First-principles data

Q: What does r²SCAN give for Li2AuPS4 (space group I-4)?
A: The nearest neighbours (P–S) is 2.06 Å, the nearest neighbours (Li–S) is 2.41 Å and the nearest neighbours (Au–S) is 2.49 Å.

Q: What does r²SCAN give for Ba2Mg4SnGe3 (space group P-4m2)?
A: The nearest neighbours (Mg–Ge) is 2.65 Å, the nearest neighbours (Mg–Sn) is 2.87 Å and the nearest neighbours (Ba–Mg) is 3.58 Å.

Q: What does r²SCAN give for Cu4Zn5Ga (space group C2/m)?
A: The nearest neighbours (Cu–Zn) is 2.48 Å and the nearest neighbours (Cu–Ga) is 2.49 Å.

Q: What does r2SCAN+U give for RbPuF6 (space group R-3)?
A: The nearest neighbours (Pu–F) is 2.06 Å and the nearest neighbours (Rb–F) is 2.95 Å.

Q: What does r2SCAN+rVV10 give for BaIn2Bi (space group P4/mmm)?
A: The nearest neighbours (Ba–Bi) is 3.50 Å and the nearest neighbours (In–In) is 3.50 Å.

Task: estimate the r²SCAN result for InSn4Bi (space group C2/m).
Answer: nearest neighbours (Sn–Bi) 3.10 Å, nearest neighbours (Sn–Sn) 3.10 Å and nearest neighbours (In–In) 3.14 Å

Task: estimate the r²SCAN result for Pd4PtCu4 (space group I4/mmm).
Answer: nearest neighbours (Pd–Cu) 2.65 Å and nearest neighbours (Pd–Pt) 2.65 Å

Task: estimate the r²SCAN result for RuIr8 (space group I4/mmm).
Answer: nearest neighbours (Ir–Ir) 2.68 Å and nearest neighbours (Ru–Ir) 2.70 Å

Q: What does r²SCAN give for Hf2NbMn (space group P4/mmm)?
A: The nearest neighbours (Hf–Mn) is 2.91 Å and the nearest neighbours (Hf–Nb) is 2.93 Å.

Task: estimate the r2SCAN+rVV10 result for Na3Cd2NpSe6 (space group C2/m).
Answer: nearest neighbours (Np–Se) 2.77 Å, nearest neighbours (Cd–Se) 2.84 Å and nearest neighbours (Na–Se) 2.95 Å

Task: estimate the r²SCAN result for SrCu2AlSi (space group Imm2).
Answer: nearest neighbours (Cu–Si) 2.44 Å, nearest neighbours (Cu–Al) 2.51 Å and nearest neighbours (Sr–Cu) 3.17 Å

Task: estimate the r2SCAN+rVV10 result for C7H6AgClO3 (space group C2/c).
Answer: nearest neighbours (H–O) 0.98 Å, nearest neighbours (H–C) 1.08 Å, nearest neighbours (C–O) 1.27 Å, nearest neighbours (C–C) 1.38 Å, nearest neighbours (C–Cl) 1.73 Å and nearest neighbours (Ag–O) 2.10 Å

Task: estimate the r2SCAN+U result for CuTi3Sn2(PO4)6 (space group P1).
Answer: nearest neighbours (P–O) 1.50 Å, nearest neighbours (Ti–O) 1.84 Å, nearest neighbours (Cu–O) 1.90 Å and nearest neighbours (Sn–O) 2.14 Å

Q: What does r²SCAN give for CaCu4Au (space group F-43m)?
A: The nearest neighbours (Cu–Cu) is 2.49 Å, the nearest neighbours (Cu–Au) is 2.93 Å and the nearest neighbours (Ca–Cu) is 2.94 Å.

Task: estimate the r²SCAN result for Gd3Pt4 (space group R-3).
Answer: nearest neighbours (Gd–Pt) 2.86 Å and nearest neighbours (Pt–Pt) 2.86 Å

Q: What does r²SCAN give for SrMgAlSn2 (space group I-4m2)?
A: The nearest neighbours (Al–Sn) is 2.86 Å, the nearest neighbours (Mg–Sn) is 2.86 Å and the nearest neighbours (Sr–Sn) is 3.56 Å.

Q: What does r2SCAN+rVV10 give for Sr2NCl3 (space group C2/m)?
A: The nearest neighbours (N–N) is 1.23 Å, the nearest neighbours (Sr–N) is 2.47 Å and the nearest neighbours (Sr–Cl) is 2.93 Å.

Task: estimate the r²SCAN result for HfZr2IrAu2Al3 (space group Amm2).
Answer: nearest neighbours (Au–Al) 2.61 Å, nearest neighbours (Ir–Al) 2.61 Å, nearest neighbours (Hf–Ir) 2.72 Å and nearest neighbours (Zr–Ir) 2.77 Å

Q: What does r²SCAN give for Sc4Ir3Pt (space group P4/mmm)?
A: The nearest neighbours (Sc–Ir) is 2.78 Å and the nearest neighbours (Sc–Pt) is 2.83 Å.

Task: estimate the r²SCAN result for CsHS2O6F2 (space group C2/c).
Answer: nearest neighbours (H–O) 1.20 Å, nearest neighbours (S–O) 1.43 Å, nearest neighbours (S–F) 1.59 Å and nearest neighbours (Cs–O) 3.13 Å

Task: estimate the r²SCAN result for PdPt6B3 (space group P1).
Answer: nearest neighbours (Pt–B) 2.08 Å and nearest neighbours (Pd–B) 2.12 Å

Task: estimate the r²SCAN result for Sc8RhGa2 (space group C2/m).
Answer: nearest neighbours (Sc–Rh) 2.66 Å and nearest neighbours (Sc–Ga) 2.78 Å

Q: What does r²SCAN give for VCo2Ni2 (space group C2/m)?
A: The nearest neighbours (Co–Co) is 2.39 Å, the nearest neighbours (Co–Ni) is 2.45 Å and the nearest neighbours (V–Co) is 2.48 Å.

Task: estimate the r2SCAN+rVV10 result for SrTeS3 (space group P21/m).
Answer: nearest neighbours (Te–S) 2.36 Å and nearest neighbours (Sr–S) 2.97 Å